First-principles data

compound	space group	system	functional	remark	result
shorted W(110)/w-Al0.67Sc0.33N(0001)/Al(111) stack, listed bottom/film/top	-	8 cation planes thick, ordered alloy with zigzag chains of the rarer cation, bcc W and fcc Al strained to fit the film, abrupt single-domain model, polarized away from the top interface	PBEsol with a finer k-mesh on r²SCAN+rVV10 geometries	the same calculation in HSE06 missed its lab check; an electrode reconstructed	electron barrier Φe at the interface with negative bound polarization charge 0.79 eV; electron injection barrier at the electrode to which the polarization points 1.22 eV; hole injection barrier at the electrode from which the polarization points away 2.14 eV; hole barrier height for polarization directed toward the interface 1.71 eV
bixbyite In2O3	-	Pd_In, indium site of S6 point symmetry, defect with charge +1 e	PBEsol (partly with r²SCAN force constants) + T-matrix	not checked against measurements; the defect's scattering is probably a little low; a charged defect's resonance can depend on the cell's size	lowest phonon scattering resonance frequency (sharp or broad) from phase-shift analysis 4.6 THz
Al0.75Sc0.25N with 6.25% cation-site Hf doping compensated by 2.08% cation-site vacancies in the layered-hexagonal (h-BN-type) phase, layers held planar	-	in-plane lattice fixed to that of wurtzite (0001) at -1% biaxial strain, one Al32Sc12Hf3N48 special quasirandom structure	r²SCAN+rVV10	not checked against measurements	energy relative to the wurtzite film 254.5 meV per formula unit
atomic Cu adsorbed on Al/Cu-terminated η2-CuAl(001) (axes b < c < a)	-	-	optB88-vdW//rev-vdW-DF2	the same calculation in rev-vdW-DF2 missed its lab check	formation energy against Cu(s) 0.50 eV
sublimation 1/3 Ag3(C5ClF6N2)3(s) → AgC5ClF6N2(g) (C5ClF6N2 has SMILES FC(F)(F)c1n[n-]c(C(F)(F)F)c1Cl)	-	molecular crystal, space group Pbca, 8 formula units per primitive cell, an ordered model of a disordered crystal	r²SCAN+rVV10//rev-vdW-DF2	the same calculation in rev-vdW-DF2 missed its lab check on differences between like compounds	magnitude of the static lattice energy (vibrations neglected) 280.9 kJ/mol; enthalpy of sublimation at 298 K, estimated as the static sublimation energy minus 2RT 276.0 kJ/mol
amorphous Ga-Zn-O with Ga:Zn = 1:1	-	Ga atom (bonded to 4 O; 3.62 Å from the defect) at an O vacancy (charge +2; the missing O was bonded to 2 Ga and 1 Zn; nearest metals Ga at 2.7 Å, Ga at 3.2 Å, Ga at 3.3 Å, Zn at 3.4 Å and Ga at 3.5 Å)	LAK on r²SCAN geometries	such values missed their lab check; a learned potential made the glass; includes a lasting rearrangement of the glass	⁷¹Ga quadrupole coupling C_Q (eQV_zz/h) -19.3 MHz
A-type La2O3	-	(Al_La–N_O) defect complex, charge +2, spin 1/2, on the O site with 4 La at a mean 2.39 Å, about C1 symmetry, nucleus: La with 7 O at 2.39 to 2.75 Å, 5.42 Å from the atom with the most spin	DFT-HSE06	the isotropic part lacks core polarization	principal ¹³⁹La hyperfine coupling of smallest magnitude 3.84 MHz; ¹³⁹La A-tensor principal component (intermediate in magnitude) 3.92 MHz; lanthanum-139 principal hyperfine constant Azz (largest in magnitude) 7.53 MHz
α-cristobalite SiO2(101) with 4.9 single silanols per nm²	-	band of the rock of CH3 bonded to C (mixed with the twist of CH2 bonded to C and Mo; the higher in wavenumber of 2 such; one mode per cell) at the reacting site after the step O-MoCl4* + AlEt3 → O-MoEtCl3* + AlEt2Cl (earlier: MoCl5 binds at O-H and loses Cl as HCl), 1.6 nm² cell	rev-vdW-DF2	such values missed their lab check in r2SCAN+rVV10; the product may have lower forms	harm. freq. 1187 1/cm
WC	P-6m2	vacancy-assisted rhenium migration, occupying the W lattice site, associated with a missing W atom	RPBE on r²SCAN geometries	not checked against measurements; activation energies built on it missed their lab check	Em along [001] 4.01 eV; upper limit on the migration energy for diffusion in all three dimensions 4.48 eV; highest saddle-point energy for solute jumps, relative to the most stable solute–vacancy pair 3.38 eV
reaction Al(N(CH3)2)3* → Al(N(CH3)2)2* + N(CH3)2* on Al/Sc-terminated Al3Sc(111) precovered with 2.0 acac per nm²	-	2.03 nm² cell, acac: acetylacetonate	harmonic transition-state theory on r²SCAN+rVV10//rev-vdW-DF2	the same calculation in rev-vdW-DF2 missed its lab check on clean surfaces' barriers; the layer rearranges into a higher form than its reference, and a lower one may exist; may be too fast, as any rise to the separated fragments isn't counted	log10 of the forward rate constant in s⁻¹ at 200 °C 4.9; log10 of the forward rate constant in s⁻¹ at 300 °C 6.3; log10 of the forward rate constant in s⁻¹ at 400 °C 7.3
HfO2	Pca2_1	(Si_Hf–Va_O) defect complex, charge +1, spin 1/2, on the O site with 4 Hf at a mean 2.18 Å, about C1 symmetry, nucleus: O with 3 Hf at 2.04 to 2.14 Å, 5.08 Å from the atom with the most spin	r²SCAN on HSE06 geometries	the electron may be partly the host's own; in a test radical the isotropic part was over 25% off the all-electron value	¹⁷O Fermi contact term -10.4 MHz; A_dip(¹⁷O) (A∥ = A_iso + 2A_dip) -1.88 MHz
wurtzite AlN	P63mc	Al on N's site, charge +4, atom: N with 5 Al at 1.93 to 2.07 Å, 2.1 Å from the defect	PBEsol ΔSCF on r²SCAN geometries	such values missed their lab check; metastable, as the same atoms form a lower defect	ΔBE(N 1s) vs. defect-free bulk 2.57 eV